Formula	Functional	Remark	Upper limit to log₁₀ k at 100 °C (high-pressure limit, k in cm³ molecule⁻¹ s⁻¹)	Upper limit to log₁₀ k at 200 °C (high-pressure limit, k in cm³ molecule⁻¹ s⁻¹)	Upper limit to log₁₀ k at 300 °C (high-pressure limit, k in cm³ molecule⁻¹ s⁻¹)	Upper limit to log₁₀ k at 400 °C (high-pressure limit, k in cm³ molecule⁻¹ s⁻¹)
homogeneous gas-phase protolytic reaction between ScH₂Br and H₂ producing ScH₃ and HBr	collision-limit rate theory on CCSD(T)//ωB97X-D3(BJ)	the same calculation in ωB97M-V missed its lab check on rates; no saddle was found, and the real rate may be far lower	-40.4	-33.7	-29.4	-26.3
homogeneous gas-phase protolytic reaction between RuHCl(CO)₃ and H₂ producing RuH₂(CO)₃ and HCl	collision-limit rate theory on PBE0-D3(BJ)//ωB97X-D3(BJ)	the same calculation in ωB97M-V missed its lab check on rates; no saddle was found, and the real rate may be far lower	-18.8	-16.5	-14.9	-13.9
vapor-phase ligand metathesis of WH₃Cl₂ with BH₃ giving WH₄Cl and BH₂Cl	collision-limit rate theory on CCSD(T)//ωB97X-D3(BJ)	not checked against measurements; no saddle was found, and the real rate may be far lower; the pair may be trapped as a complex; strong spin-orbit coupling is left out	-16.4	-14.7	-13.5	-12.7
gas-phase silylation reaction ScBr₃ + SiHCl₃ → Sc(SiCl₃)Br₂ + HBr	collision-limit rate theory on r2SCAN-D4//ωB97X-D3(BJ)	not checked against measurements; no saddle was found, and the real rate may be far lower; an atom bridges the metal and another atom in the product	-30.8	-26.4	-23.5	-21.5